Simulation summary

Q: What does PET-MAD-S 1.6 (machine-learned potential) give for a neutral Se antisite on the Po site (site 2 of 2) in Cs3PoSe in #174 (30-atom supercell, elemental reference states)?
A: The E_f is -0.29 eV.